CrLiSe2, (11-20) thin film, film thickness ~7 Å, {110}-oriented with respect to the parent cubic axes, Cu in place of the outermost Li by WC -> magnetic moment per atom 0.8 μB per atom
Cr3B2 [P4/mbm, no. 127], (101) surface plane, d_slab = 5.1 Å by DFT-PBEsol (remark: doubtful) -> magnetic moment per atom 0.1 μB per atom
CoFe5 [P2/m, no. 10] by TM -> magnetic moment per atom 2.4 μB per atom
CuRh3Fe2 [P-3m1, no. 164], (10-10) surface plane, d_slab = 7.2 Å by DFT-HSE06 (remark: doubtful: the cells may differ in a second way, such as a distortion that only some of them made, so their differences needn't come from the stated change) -> magnetic moment per atom 1.6 μB per atom
Ga3Co2FeZr3 [P-62m, no. 189] by DFT (LDA) -> magnetic moment per atom 0.0 μB per atom
VLiSi2O6 pyroxene, (110) surface plane, d_slab = 12.5 Å by DFT-r2SCAN -> magnetic moment per atom 0.2 μB per atom
CoIr2Ru3 [P-3m1, no. 164], (10-10) surface plane, d_slab = 9.2 Å by r2SCAN+rVV10 -> magnetic moment per atom 0.5 μB per atom
V4Pd4AgAu3 [C2] by DFT-PBEsol (remark: doubtful) -> magnetic moment per atom 0.0 μB per atom
WMn2Ga [P4/mmm] by DFT-HSE06 -> magnetic moment per atom 1.4 μB per atom
ZrFe4SiGe [Cmmm] by rMS-RPBEl -> magnetic moment per atom 0.6 μB per atom
AlCoIrHf [F-43m, no. 216], (110) surface plane, d_slab = 4.3 Å by vdW-DF-cx -> magnetic moment per atom 0.0 μB per atom
GaPdU [P-62m, no. 189], (10-10) surface plane, d_slab = 11.7 Å by DFT (LDA) -> magnetic moment per atom 0.8 μB per atom